Formula; Space group; Case; Theory; Remark; Result; experiment
MgLa2HfO6; R-3; -; HISS; -; theoretical band gap 7.09 eV; -
SrAlInSnO6; R3; -; r2SCAN+D3(BJ); -; static dielectric constant 9.0; -
WV₂B₆; P6/mmm; -; WC; -; volume 8.1 Å³ per atom; -
In₅GaAsPSb₄; Cm; ε = +1% along [100], all other strain components zero; PET-MAD-S 1.6 (machine-learned potential); -; lowest optical phonon at the zone centre (negative if imaginary) 37.95 cm⁻¹; -
AgNO3; R-3c; -; HSE06; -; "lattice constant a 5.224 Å; lattice constant c 17.70 Å; density 4.045 g/cm³; mean distance to the nearest neighbour 1.498 Å"; "a = 5.168, c = 16.903 Å (calcite type, 423 K); AgNO3 (Pbca): density = 4.352 g/cm³ (given as specific gravity)"
CaMn₂P₂; P-3m1; +1.5% axial strain in the [0001] direction; PBEsol+DMFT; -; "largest lasting moment of a d shell in the paramagnet 2.965 μB; largest instantaneous moment of a d shell 3.273 μB"; -
Eu₂O₂Se; P-3m1; -; HSE06; doubtful; theoretical band gap 0.96 eV; -
TiSi₂C₃; P3m1; -1% axial strain in the [0001] direction; PET-OMat-S (machine-learned potential); -; volume 11.4 Å³ per atom; -
Hf2WN3; Immm; -; PBEsol; -; formation energy -1.27 eV per atom; -
In₄Ga₃P₃As₄; R3m; -; PET-OMat-S (machine-learned potential); -; "shear modulus (Hill average) 30.68 GPa; Young's modulus (Hill average) 77.85 GPa; elastic constant C11 100.6 GPa; elastic constant C12 36.25 GPa; elastic constant C13 29.03 GPa; elastic constant C33 115.3 GPa"; -
Sc₃Al₂N₅; Immm; -; r2SCAN; -; "transverse speed of sound in a polycrystal 6.249 km/s; elastic Debye temperature 947.5 K"; -
Cs₂Li₂TiTe₄; C222; -; PBEsol; -; bulk modulus 15 GPa; -